When As1 Fe1 P1 (space group P2<sub>1</sub>/c, #14) (for T = 300 K) is calculated with r²SCAN, the intragrain lattice thermal conductivity along a for a grain size of 100 nm is 14 W m⁻¹ K⁻¹, the lattice thermal conductivity along the b axis within a single 100 nm grain is 19 W m⁻¹ K⁻¹ and the lattice thermal conductivity κ<sub>L</sub> of an individual 100 nm crystallite along the c axis is 17 W m⁻¹ K⁻¹. When As2 O8 Pd3 (space group P-1, #2) is calculated with r²SCAN (remark: without LO-TO splitting), the maximum zone-center phonon frequency (no LO-TO splitting) is 866 1/cm. When Ba8 O24 Sb4 Zr3 (space group I4/mmm, #139) is calculated with r²SCAN, the average phonon frequency of the Ba atoms is 106 1/cm, the average phonon frequency of the Zr atoms is 233 1/cm, the average phonon frequency of the Sb atoms is 240 1/cm and the average phonon frequency of the O atoms is 393 1/cm. We ran r²SCAN on Ce1 Hf7 O16 (space group P1, #1) (remark: signs depend on the cell's orientation) and found that its EO coefficient r53 is -1.31 pm/V, its EO coefficient r21 is 1.24 pm/V, its EO coefficient r33 is 0.86 pm/V, its EO coefficient r13 is 0.67 pm/V, its EO coefficient r51 is 0.50 pm/V and its EO coefficient r52 is -0.45 pm/V. When H4 Na1 O8 P1 S1 (space group P2<sub>1</sub>, #4) is calculated with r2SCAN+rVV10 and r2SCAN, the strongest IR peak position is 2929 1/cm, the integrated intensity of the strongest infrared absorption band is 3697 km/mol, the total intensity of the IR-active modes is 18817 km/mol and the wavenumber of the highest-lying longitudinal polar phonon is 3177 1/cm. We ran r²SCAN on quaternary Heusler TiFeCoAl and found that its highest lattice vibrational frequency is 441 1/cm, its maximum longitudinal phonon frequency at the Gamma point is 388 1/cm, its mean phonon frequency is 278 1/cm, its Debye temperature from the mean phonon frequency is 533 K, its widest gap in the phonon density of states is 20 1/cm and its zero-point energy (ZPE) is 51.7 meV per atom. When p-type conduction in Cu2 Hg1 S2 Se2 Si1 (space group C2, #5) is calculated with r2SCAN + spin-orbit coupling (remark: The undoped crystal's own electrons and holes change the coefficient by 10 μV/K or more up to 10¹⁸ per cm³ at 600 K and up to 10¹⁹ at 900 K, and the second set's often at heavier doping and lower temperature too. Those values, of which some even have their sign reversed, hang on the gap, and on giving electrons and holes the same relaxation time. r2SCAN usually makes a gap too narrow. HSE06 gives these bands a gap of 1.19 eV), the thermoelectric power at 900 K and a carrier density of 1e+18 cm⁻³ is -151 μV/K, the thermoelectric power at 900 K and a carrier density of 1e+19 cm⁻³ is 181 μV/K, the thermoelectric power at 900 K and a carrier density of 1e+20 cm⁻³ is 371 μV/K and the thermoelectric power at 900 K and a carrier density of 1e+21 cm⁻³ is 198 μV/K. We ran r²SCAN on Ca1 N2 Sr1 Zn1 (space group I4mm, #107) and found that its mean on-site interatomic force constant (IFC) for Sr is 128 N/m, its mean on-site interatomic force constant (IFC) for Ca is 87 N/m, its mean on-site interatomic force constant (IFC) for Zn is 231 N/m and its mean on-site interatomic force constant (IFC) for N is 164 N/m. When Al6 Mo1 O16 Sr4 (space group I-4m2, #119) is calculated with r²SCAN, the calculated band-gap energy is 3.93 eV. When Rh1 Sn1 (space group P2<sub>1</sub>3, #198) is calculated with r2SCAN + spin-orbit coupling (remark: The undoped crystal's own electrons and holes change the coefficient by 10 μV/K or more up to 10²¹ per cm³ at 300 K, up to 10²¹ at 600 K and up to 10²¹ at 900 K, and the second set's often at heavier doping and lower temperature too. Those values hang on the overlap, and on giving electrons and holes the same relaxation time. HSE06 gives these bands no gap), the thermopower of the undoped material at 300 K assuming DOS-proportional scattering is -10 μV/K, the thermopower of the undoped material at 600 K assuming DOS-proportional scattering is -34 μV/K and the thermopower of the undoped material at 900 K assuming DOS-proportional scattering is -44 μV/K. We ran r2SCAN+rVV10 on Cl6 Cs2 Hg1 Pd1 (space group I4/mmm, #139) and found that its heat capacity per unit mass at constant volume and 298 K is 0.303 J g⁻¹ K⁻¹. When Cd1 Ge1 Te4 Tl2 (space group I-42m, #121) (for T = 300 K) is calculated with r2SCAN+rVV10, the force from third-order IFCs as % of that from second-order IFCs at classical thermal displacements is 22, the percentage share of four-phonon interactions in the scattering of heat-conducting phonons is 28 and the wave-like tunneling share of κ<sub>L</sub> in percent is 21.